{"compound": "Zr2HfC", "space_group": "P-31m, No. 162", "method": "r2SCAN meta-GGA", "mean atomic volume [Å³ per atom]": 18}
{"compound": "ZrPd2CoO6", "space_group": "P-1, No. 2", "method": "r2SCAN+U", "mean atomic volume [Å³ per atom]": 11}
{"compound": "TiCuSe2", "space_group": "Cm, No. 8", "system": "double counting: fixed, bands: r2scan, kelvin: 600", "method": "r2SCAN+DMFT at 600 K with a fixed double counting", "DMFT magnetic-ion character of the band-edge states (lesser of the two edge values, 0 if there is no gap or a broad band defines it) [%]": 0.00}
{"compound": "VOF", "space_group": "Pmn21, No. 31", "method": "r2SCAN+U", "calculated bandgap energy [eV]": 0.6}
{"compound": "Sn2CdBeAs4 (114)", "space_group": "I-42m, No. 121", "method": "r2SCAN+rVV10", "remark": "may be polar", "surface energy per unit area [J m⁻²]": 0.9}
{"compound": "Cs4Sb2IBrCl10", "space_group": "Cmmm, No. 65", "system": "gap: HSE06, wavelength: 1550, thickness: 500", "method": "r2SCAN with independent particles and HSE06's gap", "variation of the optical absorption onset with polarisation [eV]": 0.00, "α(1550 nm) [per μm]": 15.14, "photovoltaic efficiency limit for an absorber thickness of 500 nm [%]": 7.2, "high-frequency dielectric constant ε_∞ in the independent-particle approximation": 4.96}
{"compound": "Al2Co2Si3", "space_group": "C2/m, No. 12", "method": "r2SCAN meta-GGA", "mean atomic volume [Å³ per atom]": 14}
{"compound": "RuNF2", "space_group": "P-1, No. 2", "method": "r2SCAN+rVV10", "mass per unit volume [g/cm^3]": 5.39, "E_compound − E_competing phases [meV/atom]": -42, "atomization energy per atom [eV atom⁻¹]": 4.62}